When InNaO (space group P4/mmm) is calculated with PET-OMat-S (machine-learned potential), the volume is 17.4 Å³ per atom.